Simulation summary

## gas-phase reaction Ti(MeCp)(OiPr)3 → Ti(MeCp)H(OiPr)2 + Me2CO
ωB97M(2)//PBE0-D3(BJ) results
remark: not checked against measurements
ΔH(298 K) of reaction: 184.7 kJ mol⁻¹

## gas-phase reaction Zr(OiPr)4 → Zr(OH)(OiPr)3 + propene
ωB97M-V//PBE0-D3(BJ) results
remark: not checked against measurements; a structure keeps a stray imaginary mode
ΔH(298 K) of reaction: 67.3 kJ mol⁻¹
reaction Gibbs free energy at 298 K and 1 bar: 11 kJ mol⁻¹
reaction Gibbs free energy at 500 K and 1 bar: -28 kJ mol⁻¹
reaction Gibbs free energy at 700 K and 1 bar: -68 kJ mol⁻¹

## gas-phase reaction SiCl3(CH2CH2CH3) + cyclo[CH2SiH2CH2SiH2] → SiCl2(CH2CH2CH3)(CH2SiH2CH2SiH2Cl), second reactant: a molecular model of a carbosilane ring of two Si; surface modeled: a low-k organosilicate
PW6B95-D3(BJ)//ωB97X-D3(BJ) results
remark: not checked against measurements
molar reaction enthalpy Δ_rH at T = 298 K: -100.1 kJ mol⁻¹

## gas-phase reaction CH3CH(CH3)NCHCH3 → CH3CHNCHCH3 + CH3
ωB97M-V//PBE0-D3(BJ) results
remark: not checked against measurements
enthalpy change for the reaction at 298 K: 318.9 kJ mol⁻¹

## ligand-exchange pathway from MoCl₅ + Zn(C₂H₅)₂ to Mo(C₂H₅)Cl₄ + Zn(C₂H₅)Cl in the gas phase
CCSD(T)//ωB97X-D3(BJ) results
remark: not checked against measurements
molar reaction enthalpy Δ_rH at T = 298 K: -105.2 kJ mol⁻¹

## the gas-phase reaction SiCl3OCH(CH2N(CH3)2)(CH3) → CH3CHCHN(CH3)CH3 + SiCl3OH
optB88-vdW//PBE0-D3(BJ) results
remark: not checked against measurements
enthalpy change for the reaction at 298 K: 44.6 kJ mol⁻¹

## gas-phase abstraction Hf(N(CH3)2)4 + H → Hf(CH3NCH2)(N(CH3)2)3 + H2
ωB97M-V//ωB97X-D3(BJ) results
remark: this method missed its lab check on transition metals' reaction enthalpies
molar reaction enthalpy Δ_rH at T = 298 K: -59.7 kJ mol⁻¹
molar Gibbs energy change on reaction at 100 °C and a pressure of 1 bar: -72.1 kJ mol⁻¹
molar Gibbs energy change on reaction at 200 °C and a pressure of 1 bar: -76.1 kJ mol⁻¹
molar Gibbs energy change on reaction at 300 °C and a pressure of 1 bar: -80.3 kJ mol⁻¹
molar Gibbs energy change on reaction at 400 °C and a pressure of 1 bar: -84.5 kJ mol⁻¹

## the gas-phase reaction Al(CH3CH(CH3)O)(CH3)2 + Si(OH)3(Si(OH)3) → Al(Si(OH)3)(CH3)2 + Si(OH)3(OCH(CH3)2), second reactant: a molecular model of an oxygen vacancy, which is an Si-Si bond; surface modeled: silica
CCSD(T)//ωB97X-D3(BJ) results
remark: not checked against measurements; the pair has a much lower bound form, so the molecule may stay on the site instead
molar reaction enthalpy Δ_rH at T = 298 K: 20.4 kJ mol⁻¹